Calculated properties

Mo1 Pd1 Pt1 [Cmmm, orthorhombic], 1 + 1 superlattice
functional: optB88-vdW
volume: 15.4 Å³ per atom

Co1 Fe1 Pt2 [Pmm2, orthorhombic]
functional: PET-OMat-S (machine-learned potential)
formation energy: -0.17 eV per atom

Al1 Na2 Te4 Ti1 [P-3m1, trigonal], 1 + 1 superlattice
functional: PBEsol
net magnetic moment: 0.11 μB per atom

Cu3 Li2 Ni3 [R-3m, rhombohedral], 1 + 1 superlattice
functional: r2SCAN
density of states within about 0.4 eV of the Fermi level: 0.740 states/eV per atom

O1 Sr1 [P63/mmc, hexagonal]
functional: r2SCAN
bulk modulus: 90 GPa
expt.: O1 Sr1 (Fm-3m): bulk modulus 91.2 GPa (adiabatic)

RbKAuP [Ama2]
functional: PBEsol
mean electron effective mass: 0.32 electron masses

O2 Pt1 Zn1 [R-3m, rhombohedral]
functional: LDA
remark: doubtful: it includes the strain energy of another functional's geometry
formation energy: -1.19 eV per atom

Zr2V3W [R-3m]
functional: HSE06
volume: 16.8 Å³ per atom

ordered Hf0.5Zr0.5O2 [Pm, monoclinic], 1 + 1 superlattice
functional: PBEsol
volume: 11.1 Å³ per atom

Al2 Cr1 Ga2 Ti4 W1 [Pm, monoclinic], 4 + 4 superlattice
functional: LDA
remark: doubtful: differences from other cells or methods may come from unequal k-meshes, smearings or other settings
net magnetic moment: 0.24 μB per atom

B2 C2 Li1 Na1 [P-3m1, trigonal], 3 + 3 superlattice
functional: SevenNet-l3i5 (machine-learned potential)
volume: 8.6 Å³ per atom

Re2 S2 Se1 Te1 [Imm2, orthorhombic], 1 + 1 superlattice
functional: rSCAN
density of states within about 0.4 eV of the Fermi level: 0.147 states/eV per atom

Au4 Bi1 In4 Sb1 [P-3m1, trigonal], 2 + 2 superlattice
functional: r2SCAN
formation energy: -0.14 eV per atom

B3 Mo1 V1 [C2/m, monoclinic], 2 + 2 superlattice
functional: SOGGA
density of states within about 0.4 eV of the Fermi level: 0.383 states/eV per atom

Ag1 Br2 Cu2 I2 [Cmm2, orthorhombic], 1 + 1 superlattice
functional: WC
remark: doubtful: the average over energy may be far from the value at the Fermi level itself, and can even change the other way
density of states within about 0.4 eV of the Fermi level: 0.790 states/eV per atom

ordered InBr0.5Cl0.5 [Pmmn, orthorhombic], 4 + 4 superlattice
functional: PBEsol
remark: doubtful
hole mass (harmonic mean over directions): 0.252 m_e

Mn2CoIn [F-43m]
functional: r2SCAN
remark: not the ground state
volume: 14.7 Å³ per atom

S1 Sb2 Se2, isolated sheet, two layers, parallel, Se over S
functional: HSE03
ionization potential: 5.46 eV

Br3 Cl3 Ge1 Li1 Na1 Pb1 [R3, rhombohedral], 2 + 2 superlattice
functional: HSE06
formation energy: -1.27 eV per atom

V2IrRh [Cmmm], 1 + 1 superlattice
functional: HSE06
elastic Debye temperature: 466.6 K

L12 MnNi3
functional: r²SCAN+rVV10
net magnetic moment: 1.38 μB per atom
expt.: saturation moment per atom 1.02 μB (Cu3Au type (L1_2))

Ba1 Bi1 H1 Mg1 [P4/nmm, tetragonal]
functional: PET-OMat-S (machine-learned potential)
elastic constant C44: 26.34 GPa
Poisson's ratio (Hill average): 0.226
longitudinal speed of sound in a polycrystal: 2.933 km/s
transverse speed of sound in a polycrystal: 1.745 km/s
elastic Debye temperature: 191.7 K

Al1 Pd2 Ti1 [P63/mmc, hexagonal]
functional: optB88-vdW
density of states within about 0.4 eV of the Fermi level: 0.711 states/eV per atom

S1 Se1 Sn1 [I212121, orthorhombic], 1 + 1 superlattice
functional: mBJ
mean electron effective mass: 0.52 electron masses